First-principles data

monoclinic ZrO2 (space group P21/c), C on O's site, on the O site with 3 Zr neighbours at a mean 2.09 Å, net spin 1 μB at charge +5 and 0 μB at charge +4, in a metastable form at charge +4 | HISS (remark: it has rearranged away from the named sites; one charge is never the lowest (negative U); this method missed its lab check) | transition level above valence band (+5/+4): 3.22 eV | transition level below conduction band (+5/+4): 2.91 eV
wurtzite-phase ZnO(10-10) carrying 3.0 terminal OH/nm², 3.0 bridging OH/nm² and 3.0 H2O/nm², reaction O-H* + WF6 → O-WF5* + HF (first ligand exchange), 1.34 nm² cell | rev-vdW-DF2//r²SCAN+rVV10 (remark: r2SCAN+rVV10 missed its lab check on barriers; other bonds change too) | activation barrier (from the adsorbed state): 0.98 eV | transition-state energy (relative to the separated reactants): -0.38 eV | reverse barrier (from the adsorbed products): 0.63 eV | overall barrier (largest rise from any state to a later one, desorption included): 0.98 eV
O vacancy with added N near the amorphous HfO2/amorphous In2O3 interface, 6.5 Å into the amorphous In2O3 from interface 1 | HISS (remark: one site in one model; a lower structure may be missing; the defect moves or rebonds away from this site; includes a wider rearrangement of the stack; an unsure charge correction; its depth differs with its charge; not checked against measurements) | binding energy (positive if bound) relative to a free N atom (Fermi level at the VBM of amorphous In2O3): 13.72 eV | binding energy (positive if bound) relative to a free N atom (Fermi level at mid-gap of amorphous In2O3): 9.27 eV | binding energy (positive if bound) relative to a free N atom (Fermi level at the CBM of amorphous In2O3): 4.83 eV
HfZrO4 (space group Pc), C on O's site next to W on Hf's site, polar orthorhombic phase, Hf and Zr in alternate (001) planes, charge -1, spin 1/2, on the O site with 1 Hf and 2 Zr at a mean 2.11 Å, about C1 symmetry, nucleus: O with 1 W at 2.02 Å, 1 Zr at 2.15 Å and 1 Hf at 2.16 Å, 2.02 Å from the atom with the most spin | r²SCAN on HSE06 geometries | quadrupole coupling eQVzz/h of ¹⁷O: 2.38 MHz | net spin on the atom (in its Voronoi cell): 0.049 electrons